With PET-OMat-S (machine-learned potential), we obtain for the (10-10) surface of Ca2Mg3Ir (P63/mmc) (15.3 Å film) a surface energy of 0.56 J/m². With r²SCAN+D3(BJ), we obtain for CuAgZnSiS2Te2 (C2) a computed band gap of 0.40 eV. Calculations on NbMoW12Al2 (C2/m) with PET-MAD-S 1.6 (machine-learned potential) yield an energy of formation of 0.02 eV per atom. Calculations on a (0001)-oriented surface of Ir3Rh (P63/mmc) (d_slab = 6.6 Å) with PBEsol yield a density of states within about 0.2 eV of the Fermi level of 1.699 states/eV per atom. With r²SCAN+rVV10, we obtain for a (010)-oriented surface of Na2CrF4 (P21/c) (d_slab = 4.7 Å) an electron affinity of 1.31 eV. With r²SCAN+rVV10, we obtain for a Ni-on-Au substitution in sodium aurate (Cmcm) (1/8 substitution) a net spin moment of the cell of 1 μB and a largest spin moment on one atom of 0.672 μB. Calculations on CdHg2Zn3Te6 (P31m) with MACE-MPA-0 (machine-learned potential) yield a bulk modulus of 39 GPa. With HSE06+D3(BJ), we obtain for a neutral S vacancy (site 4 of 5) in TiPt4S10 (P-3m1) (calculated in a cell of 45 atoms) a computed widest gap near the Fermi level of 0.210 eV and a computed gap between filled and empty levels of 0.210 eV.